Calculated properties

* Mo in Im-3m, Cl-F pair (Cl on Mo's site and F off-centre on a vacant Mo site), 108-site supercell, 2.41 Å apart, on lattice sites 2.73 Å apart, sharing no host neighbours, F beside 4 Mo: r2SCAN meta-GGA (remark: this method missed its lab check on indium's pairs in Cu and Ag; may include binding to the vacancy beside F; the interaction reaches far, so further shells and periodic images may matter) pair binding energy (positive when binding is favorable) 1.824 eV
* CuAl2 in I4/mcm, Cl-O pair (Cl off-centre on a vacant Al site and interstitial O), θ phase structure, 96-site supercell, 2.93 Å apart, sharing 2 host neighbours, Cl beside 3 Al and 2 Cu, O beside 4 Al: r2SCAN meta-GGA (remark: not checked against measurements; the lone Cl has another site of nearly the same energy; may include binding to the vacancy beside Cl) pair binding energy (positive when binding is favorable) 0.299 eV
* one Cs atom on free-standing pristine monolayer InSe: rev-vdW-DF2 on r²SCAN+rVV10 geometries (remark: the same calculation in r2SCAN+rVV10 missed its lab check; may not be converged) E_sheet + E_free atom − E_sheet+atom at the most stable site 1.91 eV, transition-state energy relative to the isolated atom, for passage through the sheet 1.09 eV
* copper (Cu) in Fm-3m, cubic, Mn-P complex formed by replacing two Cu atoms with one Mn and one P, supercell of 108 sites, pair distance 3.59 Å, ideal sites 3.57 Å apart, 4 shared host neighbours: r2SCAN meta-GGA (remark: this method missed its lab check on indium's pairs in Cu and Ag) pair binding energy (positive when binding is favorable) -0.034 eV